Hf5Al2C3 (R-3m), Ta substituting for Hf (site 1 of 3), 20% Ta
functional: DFT (PBE)
lattice constant a: 3.257 Å
lattice constant c: 50.57 Å
mean distance from the doped site to its 6 nearest neighbours: 2.280 Å
change in volume per atom: -2.660 %

BiSbTe₃ (Cm), Bi_Te× (site 2 of 9), 40-atom cell
functional: PBE+D3(BJ)
mean outward shift of the defect site's first shell of neighbours: -0.018 Å
largest shift of a host atom: 0.059 Å